LDA predicts that Ga4Cu6S9 (Cm) has a ρ of 4.85 g/cm³ and an electronic DOS g(EF) of 0.02 per eV per atom.
NEVPT2 gives AlGeAsO6 (P312) an E(⁴T_2) of Cr³⁺ of 1.85 eV and a ⁴A2→⁴T1(F) transition energy of Cr³⁺ of 2.83 eV.
r2SCAN predicts that Ga2Hf4C3 (R-3m) has a cell volume per atom of 14.5 Å^3/atom.
r2SCAN gives GaSe–InSe alloy (30% InSe) doped with Cd to 10^16.15 cm⁻³ and grown at 510 °C at anion share 1 (remark: an upper limit) a log10 of the compensating charge concentration in cm⁻³ of 12.
r2SCAN predicts that AlTl2F5 (P4/mmm) has a net magnetization of 0.00 Bohr magnetons per atom.
r2SCAN gives ScCoRa3O6 (I4mm) a maximum on-site magnetic moment of 2.58 μB and a μ_0M_s of 0.00 T.
r2SCAN predicts that Ga2MgBaC6 (R3m) has a ρ of 4.28 g/cm³, a cohesive energy per atom of 5.64 eV atom⁻¹ and an electronic DOS g(EF) of 0.224 per eV per atom.
r2SCAN gives SmIrSi3 (I4mm) a formation energy from the elements of -0.86 eV atom⁻¹.
r2SCAN gives NbIO6 (R-3) a cell volume per atom of 12.4 Å^3/atom.
PET-MAD, by classical dynamics at 300 K gives NiNb3Si3 (Immm) (temperature: 1600) a linear thermal expansion coefficient at 300 K from molecular dynamics with a universal interatomic potential of 8.1 10⁻⁶/K.
r2SCAN gives a neutral Si vacancy defect (VSi) in orthorhombic SiS2 (Si-rich limit) an E_form of 4.99 eV.
r2SCAN+rVV10 gives Rh3Ru3Cs2P5 (Imm2) a computed VBM–CBM gap of 0.00 eV.
r2SCAN+U predicts that FeCuSr2O6 (Fm-3m) has a net magnetization of 0.00 Bohr magnetons per atom.
r2SCAN+rVV10 predicts that the (103) face of PtKGe3 (I4mm) has a surface energy per unit area of 0.77 J/m2.
r2SCAN gives the (110) surface of Ca2PrMg4Ge4 (Immm) a surface energy per unit area of 0.88 J/m2.
r2SCAN predicts that IrCa2B (P-3m1) has a formation energy from the elements of -0.49 eV atom⁻¹.
HSE06 with PBE spin-orbit shift and PBE potential alignment predicts that AlIn3As2Sb2 on InAs at +0.8% strain, cation first (remark: positive if it keeps its carrier in the second material) has a valence band discontinuity of -0.220 eV and a conduction band edge offset of 0.444 eV.
r2SCAN predicts that YAH (AlYO3) has a net magnetization of 0.00 Bohr magnetons per atom.
r2SCAN+rVV10 predicts that the (311) face of TiFe2Si (Fm-3m) (NSP calculation) has a surface energy per unit area of 4.01 J/m2.
PBE gives the (100) face of C15 Ru2Th a WF of 3.53 eV.
r2SCAN+rVV10 predicts that CuY2KTe4 (R3m) has a cell volume per atom of 31.7 Å^3/atom.
r2SCAN gives HfCuSi2 (P4/nmm) a cell volume per atom of 15.1 Å^3/atom.
r2SCAN gives SrPd6Bi (P4/mmm) a ρ of 10.85 g/cm³, an energy relative to competing phases of 85 meV atom⁻¹, a cohesive energy per atom of 3.89 eV atom⁻¹ and an electronic DOS g(EF) of 0.45 per eV per atom.
r2SCAN predicts that the (100) face of orthorhombic Ca2Si (Pnma) has a surface energy per unit area of 0.75 J/m2.